Computed values

phonons alone in PBEsol, at 300 K run on trigonal MgAl2Si2 (space group No. 164) finished: electron mean free path at room temperature = 8.7 nm
phonons alone in PBEsol, at 300 K run on hexagonal LaNi4Zn (space group No. 187) finished: electron mean free path at room temperature = 6.9 nm